DFT results

Q: What does r²SCAN give for garnet-type Ga3Na3Te2O12 (element: Na)?
A: The sodium binding energy (weakest-bound atom) is 5.82 eV, the extraction voltage of the most weakly bound Na atom is 5.82 V, the decrease in cell volume on removing the least strongly bound Na atom is 0.4 Å³, the change in total magnetic moment of the cell on removing one Na atom is 0.96 Bohr magnetons and the initial Na extraction voltage is 5.82 V.